Simulation summary

Neutral Va_Mo (site 3 of 3) in Mo₃TiSe₂Te₆ (P3m1, no. 156) (36-atom cell) was studied in r2SCAN+rVV10, where its average outward relaxation of the first-neighbor shell around the defect equals -0.068 angstrom and its greatest distance moved by any host atom equals 0.084 angstrom.